Computed values

| Formula | Space group | System | lab value | Method | Remark | Result |
|---|---|---|---|---|---|---|
| BaGa | P-1, #2 | - | - | HISS | - | volume 34 Å3/atom |
| La2LiO6Ru | C2/m, #12 | - | - | r2SCAN | - | magnetization M 0.3 μB per atom |
| IrO2 (iridium dioxide) | P42/mnm, #136 | - | - | LDA (VWN) | - | density of electronic states g(E) within roughly 0.2 eV on either side of the Fermi level 0.474 states/eV per atom |
| Cd2SeTe | P3m1 | - | - | r2SCAN | - | volume 32 Å3/atom |
| FeNi | Pm-3m, #221 | - | Fe0.5Ni0.5 (alloy, Fm-3m): ordered moment = 2.6 μB (for Fe, neutron diffraction and magnetometry) | LDA | - | density of electronic states g(E) within roughly 0.2 eV on either side of the Fermi level 1.734 states/eV per atom; mean carrier speed at the Fermi energy 2.369 10⁵ m/s; spin polarisation in the vicinity of the Fermi level -79.97 %; largest single-site spin moment (m_max) 2.648 Bohr magnetons |
| CuPdTlZr | F-43m, #216 | on the lattice of ZrPdAuTl | - | LDA | - | density of electronic states g(E) within roughly 0.2 eV on either side of the Fermi level 0.434 states/eV per atom; mean carrier speed at the Fermi energy 4.809 10⁵ m/s |
| Cd2HgMgTe4 | Cm, #8 | - | - | SCAN+rVV10 | doubtful: it includes the strain energy of another functional's geometry | heat of formation -0.5 eV per atom |
| BeS3TeZn3 | Amm2, #38 | - | - | PET-OMAD-S+D3(BJ) (machine-learned potential) | - | heat of formation -0.7 eV per atom |
| Hg3SSe2 | P3m1, #156 | -1% uniaxial strain along [0001] | - | CAM-B3LYP | - | theoretical VBM–CBM gap 2.3 eV |
| CoFeSi | Pnma, #62 | at 10 GPa | - | HISS | - | theoretical VBM–CBM gap 0.0 eV |
| HfZr4Zn5 | P4/mmm | +0.8% uniaxial strain along [100] | - | HSE06 | - | volume 18 Å3/atom |
| Ni5Cu3 | R-3m | - | - | EAM (force field) | - | lowest Γ-point phonon frequency excluding acoustic modes (imaginary reported as negative) 130.6 cm⁻¹ |